With transition-state theory on HSE06-D3(BJ)//r2SCAN+rVV10, we obtain for the reaction O-H* + SiMe(NMe2)3 → O-SiMe(NMe2)2* + HNMe2 (SiMe(NMe2)3 = tris(dimethylamino)(methyl)silane) on a-HfO2 with an OH site density of 6.7 sites/nm² (1.19 nm² surface unit cell, gas-phase pressure of 10 Pa) (remark: r2SCAN+rVV10 missed its lab check on sticking probabilities; one patch of a glass that a learned potential made) a common logarithm of the net per-site reaction rate in s⁻¹ at 150 °C, competition from other reactions ignored of -3.5, a common logarithm of the net per-site reaction rate in s⁻¹ at 250 °C, competition from other reactions ignored of -3.6, a common logarithm of the net per-site reaction rate in s⁻¹ at 350 °C, competition from other reactions ignored of -3.7 and a common logarithm of the net per-site reaction rate in s⁻¹ at 450 °C, competition from other reactions ignored of -3.8.
With PBEsol, we obtain for a (001) superlattice of perovskite SrTiO3 and SrSnO3 (1 and 1 cation planes in turn, stress-free, space group P1, pseudocubic axes a ≤ b) (remark: the same calculation in r2SCAN+rVV10 missed its lab check; functionals disagree on how polar it is; the cell is polar, so this may be a frozen ferroelectric's response; its symmetry isn't settled; omits the quantum motion that keeps real SrTiO3 non-polar) an ω_soft (E ∥ a) of 116 1/cm, a b-axis soft-mode frequency of 86 1/cm, a polar soft-mode frequency ω_SM along c of 148 1/cm, a relative weight of the soft mode in the phonon part of the permittivity (E ∥ a) of 0.22, a Δε_soft/ε_ion along b of 0.27 and a proportion of the ionic dielectric response along c arising from the soft phonon of 0.16.
With r2SCAN+rVV10, we obtain for zinc- and silicon-codoped wurtzite AlN, with 12.5% and 12.5% of cation sites occupied, respectively (no applied stress, one SQS realization with cell contents Al36Zn6Si6N48) a ρ of 3.669 g cm⁻³, an effective polar phonon frequency perpendicular to the c axis of 645 1/cm and an effective frequency of polar phonons polarised along c of 603 1/cm.
Calculations on the gas-phase reaction [MgH2]2 → 2 MgH2 with ωB97M-V//PBE0-D3(BJ) (remark: not checked against measurements) yield a ΔH_298K of dissociation of 123.7 kJ/mol, a ΔG (298 K, 1 bar) of 89 kJ/mol, a ΔG (500 K, 1 bar) of 65 kJ/mol and a ΔG (700 K, 1 bar) of 41 kJ/mol.
Calculations on the reaction Rh(acac)(cod)(g) + 11/4 chd(g) → Rh(s) + 55/12 C6H6(g) + 2 CO(g) + 27/4 H2(g) (acac: acetylacetonate, chd: 1,3-cyclohexadiene, cod: 1,5-cyclooctadiene) with optB88-vdW//rev-vdW-DF2 (remark: this method missed its lab check, putting depositions too far uphill) yield an electronic energy of reaction of 2.82 eV, a reaction free energy at 200 °C with each gas at 1 bar of -4.81 eV, a reaction free energy at 300 °C with each gas at 1 bar of -6.07 eV and a reaction free energy at 400 °C with each gas at 1 bar of -7.35 eV.
With RPBE, we obtain for P on Si's site in alpha-MoSi2 [I4/mmm] (remark: not checked against measurements) a lowest eigenvalue of the elastic dipole tensor (positive for lattice expansion) of -3.9 eV, a median of the three elastic dipole tensor eigenvalues (positive when the crystal tends to expand) of 0.5 eV and a maximum eigenvalue of the elastic dipole tensor P_ij (positive = expansive) of 0.5 eV.
Calculations on an In atom (with a share of the trapped electrons; neighbours O at 2.09, 2.12 and 2.34 Å; nearest metal Zn at 2.95 Å; 3.65 Å from the defect) at interstitial H (charge -1; as a hydroxyl; nearest metals Zn at 2.7 Å, In at 2.7 Å, In at 2.8 Å, Zn at 2.8 Å and In at 3.0 Å) in amorphous In-Zn oxide (In:Zn = 1:1) with HSE06 ΔSCF on r2SCAN geometries (remark: not checked against measurements; a learned potential made the glass; it may ionize in a larger cell; metals trap two of the electrons, and in HSE06 such forms are almost never as stable as charge +1; includes a lasting rearrangement of the glass; without the cell's charged background, about 0.2 eV higher per unit of positive charge) yield an In 3d XPS binding energy shift vs. the mean over In atoms in the defect-free film of -0.14 eV.
Calculations on SiHMe3 adsorbed on bare Mo(110) (intact molecule, surface coverage 0.89 nm^-2) with r2SCAN+rVV10 (remark: at best metastable, as a reacted form is lower in r2SCAN+rVV10) yield a q_ads (Bader, net) of -0.09 e and an adsorbate-induced work function change of -0.64 eV.
With ωB97M-V/SMD//B3LYP-D4 with 12 explicit outer waters, we obtain for the formation of [HfF2(H2O)6]²⁺ from [HfF(OH)(H2O)5]²⁺ and HF in water (remark: not checked against measurements, and ωB97M-V/SMD's mean absolute error on binding constants is 1.8 log units) a common logarithm of the reaction equilibrium constant at 25 °C of 4.8 and a standard Gibbs free energy change for the reaction at 25 °C of -27.6 kJ/mol.
Calculations on gaseous WCl2Br (name: bromodichlorotungsten) with CCSD(T)//ωB97X-D3(BJ) (remark: not checked against measurements; a ground state's spin is unsure) yield an adiabatic ionization energy of 8.15 eV.
With r2SCAN-D4//ωB97X-D3(BJ), we obtain for the gas-phase dissociative electron attachment e⁻ + WF5(OEt) → WF4(OEt) + F⁻ (remark: not checked against measurements) a thermodynamic threshold (T = 0 K) of 2.04 eV.
Calculations on electron-impact cracking of IrF3(OH) gas to IrF3⁺ + OH + 2e⁻ with B2GP-PLYP-D3(BJ)//ωB97X-D3(BJ) (remark: not checked against measurements; includes a large, rough spin-orbit shift; a ground state's spin is unsure) yield a thermodynamic threshold (T = 0 K) of 13.99 eV.
Calculations on the reaction CH3C(N)NC* → CH3CN* + CN* on Al/Co-terminated CoAl(110) with optB88-vdW//rev-vdW-DF2 (remark: the same calculation in rev-vdW-DF2 missed its lab check; the program warned about an electronic state) yield an activation barrier relative to the adsorbed reactant of 0.78 eV.
With LDA, we obtain for GaN:As (wurtzite, 2.08% of anion sites substituted) (supercell of Ga48N47As, σ_ij = 0 for all components) (remark: not checked against measurements) a longitudinal sound velocity v_33^D of 8.03 km/s.
With r2SCAN on r2SCAN+rVV10 geometries, we obtain for a C atom (in CHO; bonded to H and O, and to Co of the surface) of reacted HCOOH (split into OH (on Si) and CHO (on Co and Si)) on adsorbate-free CoSi2(111) cut to expose an intact Si-Co-Si sandwich layer (adsorbate coverage of 0.91 per nm²) (remark: other products may be lower) a ground-state Bader charge of C of 0.48 e, a final-state Bader charge of C, including the core-hole charge of -0.38 e and a Bader electrons gained by the adsorbate upon core-hole creation (overestimates the charge transfer) of 1.11.
Calculations on rutile-type TiO2 with 1 Hf substituted for Ti per 8 formula units (P1 structure, (101) film constrained to the MoO2 lattice, directions refer to the ideal rutile unit cell) with LDA (remark: not checked against measurements; for one orientation of the dopants; the cell is polar, so this may be a frozen ferroelectric's response; undoped rutile TiO2 comes out much too soft; includes local shifts around the defects) yield a polarization estimated from nominal ionic charges of 4.6 μC cm⁻².